Within HSE06 hybrid DFT, a tungsten dopant on an aluminum site in Ga7AlAs8 [F-43m] (an ordered alloy) (remark: spin-orbit coupling matters here, and is left out; less sure for a partly filled d or f shell) is found to have a transition level above valence band (+1/0) of 0.96 eV and a transition level below conduction band (+1/0) of 0.53 eV.
A boron dopant on a carbon site neighboring a gallium dopant on a silicon site in 4H-silicon carbide (in its lowest form at each charge) was studied in DD-r²SCAN (remark: not checked against measurements), where its transition level above valence band (0/-1) equals 1.14 eV, its pressure coefficient of the transition level's height above the valence band (0/-1) equals 1 meV/GPa and its pressure coefficient of the transition level's depth below the conduction band (0/-1) equals 2 meV/GPa.
A bismuth dopant on a molybdenum site in 2H-molybdenum diselenide was studied in DD-RSH-CAM (remark: not converged with the cell's size; spin-orbit coupling matters here, and is left out; a charge may not be stable; this method missed its lab check), where its transition level above valence band (-1/-2) equals 1.14 eV and its transition level below conduction band (-1/-2) equals 0.24 eV.
Within DD-r²SCAN, C on B's site next to Si on B's site in BN [F-43m] (in its lowest form at each charge) (remark: the pair may not be bound; not checked against measurements) is found to have a transition level above valence band (+2/0) of 4.24 eV, a pressure coefficient of the transition level's height above the valence band (+2/0) of 7 meV/GPa and a pressure coefficient of the transition level's depth below the conduction band (+2/0) of -3 meV/GPa.
Si on Al's site next to a vacancy of O in rhombohedral LaAlO3 [R-3c] (in its lowest form at each charge) was studied in DD-r²SCAN (remark: the pair may not be bound; not checked against measurements), where its transition level above valence band (+3/+2) equals 3.97 eV.
A carbon dopant on an oxygen site neighboring an oxygen vacancy in α-quartz silica (net spin 1 μB at charge -1 and 0 μB at charge -2) was studied in HISS (remark: this method missed its lab check), where its transition level above valence band (-1/-2) equals 7.14 eV and its transition level below conduction band (-1/-2) equals 1.84 eV.
A magnesium dopant on an aluminum site neighboring a zirconium dopant on an aluminum site in corundum (alumina) (in its lowest form at each charge) was studied in HSE06 hybrid DFT (remark: not checked against measurements), where its transition level above valence band (+1/0) equals 0.39 eV, its pressure coefficient of the transition level's height above the valence band (+1/0) equals -7 meV/GPa and its pressure coefficient of the transition level's depth below the conduction band (+1/0) equals 58 meV/GPa.
The gold interstitial in FeSi-type ruthenium monosilicide [P213] was studied in r²SCAN with HSE06 band edges (remark: an unsure finite-size correction; a lower state may be missing; spin-orbit coupling matters here, and is left out; less sure for a partly filled d or f shell; a charge may not be stable; this method missed its lab check), where its transition level above valence band (+1/0) equals 0.38 eV, its transition level below conduction band (+1/0) equals 0.36 eV, its transition level above valence band (0/-1) equals 0.48 eV and its transition level below conduction band (0/-1) equals 0.26 eV.
A titanium dopant on a tungsten site in 2H-tungsten diselenide (net spin 0 μB at charge 0 and 1 μB at charge -1) was studied in DD-r²SCAN (remark: the spin is unsure), where its transition level above valence band (0/-1) equals 0.22 eV and its transition level below conduction band (0/-1) equals 1.22 eV.
Within G0W0@r²SCAN + r²SCAN relaxation energies, a manganese dopant on a bismuth site in Aurivillius-phase strontium bismuth tantalate [Cmc21] (remark: less sure for a partly filled d or f shell; the host's gap is unsure; a doubtful quasiparticle; not converged with the cell's size; not checked against measurements) is found to have a transition level above valence band (+4/+3) of 0.79 eV.
Within r²SCAN+rVV10 with HSE06 band edges, Si on Se's site in orthorhombic Sb2Se3 [Pnma] (on the 4c site with 3 Sb neighbours at a mean 2.87 Å) is found to have a transition level above valence band (+4/+2) of 0.50 eV, a transition level below conduction band (+4/+2) of 0.92 eV, a transition level above valence band (+2/0) of 0.69 eV, a transition level below conduction band (+2/0) of 0.72 eV, a transition level above valence band (0/-2) of 0.98 eV and a transition level below conduction band (0/-2) of 0.43 eV.
C on Hf's site in 1T-HfS2 [P-3m1] was studied in DD-RSH-CAM (remark: a charge may not be stable), where its transition level above valence band (0/-1) equals 1.68 eV, its transition level below conduction band (0/-1) equals 0.39 eV, its transition level above valence band (-1/-2) equals 1.69 eV and its transition level below conduction band (-1/-2) equals 0.37 eV.